Within DFT (PBEsol), Al₂In₃B₂N₇ in I4mm (P = 9 GPa) is found to have an average DOS within approximately ±0.4 eV of the Fermi level of 0.092 states/eV per atom.
Within r²SCAN-L, niobium dioxide in P6₃/mmc is found to have an average DOS within approximately ±0.4 eV of the Fermi level of 0.680 states/eV per atom.
Within r2SCAN meta-GGA, Hf3NbO8 in Cmmm (+4.5% uniaxial strain along [010], other dimensions held) is found to have an average DOS within approximately ±0.4 eV of the Fermi level of 0.412 states/eV per atom, a ΔE vs. the undeformed cell of 34.38 meV per atom and an axial stress under uniaxial loading (tensile positive) of 22.59 GPa.
In₂TlHg₃Y₃Mg₃ in Imm2 was studied in r2SCAN meta-GGA, where its average DOS within approximately ±0.4 eV of the Fermi level equals 0.307 states/eV per atom.
PdCoB₂ in P2₁/c was studied in DFT-LDA, where its average DOS within approximately ±0.4 eV of the Fermi level equals 0.470 states/eV per atom.
InSb₄Al₂N₇ in R3m was studied in r2SCAN meta-GGA, where its average DOS within approximately ±0.4 eV of the Fermi level equals 0.253 states/eV per atom.
Cr₄Mo₂NbZrC₄ in I4mm was studied in HSE06 hybrid DFT, where its average DOS within approximately ±0.4 eV of the Fermi level equals 0.463 states/eV per atom.
InAu₃Sb₂ in Cmcm was studied in BLYP, where its average DOS within approximately ±0.4 eV of the Fermi level equals 0.378 states/eV per atom.
Within HSE06 hybrid DFT, GaMn₂Nb in Fm-3m (ferromagnetic order) is found to have an average DOS within approximately ±0.4 eV of the Fermi level of 0.325 states/eV per atom, a spin polarization near the Fermi level of -26.18 % and a largest atomic spin magnetic moment of 3.999 μ_B.
Al₂Co₆Ni₃Ir in P3m1 was studied in HSE06 hybrid DFT, where its average DOS within approximately ±0.4 eV of the Fermi level equals 0.389 states/eV per atom, its spin polarization near the Fermi level equals -39.82 % and its largest atomic spin magnetic moment equals 2.193 μ_B.
Within r2SCAN meta-GGA, Sc2HfZr2Co2 in P1 (-2% uniaxial strain along [100]) is found to have an average DOS within approximately ±0.4 eV of the Fermi level of 1.070 states/eV per atom, a ΔE vs. the undeformed cell of 2.277 meV per atom and an axial stress under uniaxial loading (tensile positive) of -1.953 GPa.
Within DFT-LDA, GaMoTi₄ in P4/mcc is found to have an average DOS within approximately ±0.4 eV of the Fermi level of 1.280 states/eV per atom.
FeZr₂Si₃ in P6₃/mmc was studied in revTPSS, where its average DOS within approximately ±0.4 eV of the Fermi level equals 0.669 states/eV per atom.
Sc₅S₆ in C2/m was studied in DFT (PBEsol), where its average DOS within approximately ±0.4 eV of the Fermi level equals 0.391 states/eV per atom.
Within r²SCAN+rVV10, Sn₅Se₇ in P-3m1 is found to have an average DOS within approximately ±0.4 eV of the Fermi level of 0.411 states/eV per atom.
Within N12, Ni₅Rh₇ in Pmm2 is found to have an average DOS within approximately ±0.4 eV of the Fermi level of 1.709 states/eV per atom, a spin polarization near the Fermi level of -8.01 % and a largest atomic spin magnetic moment of 0.498 μ_B.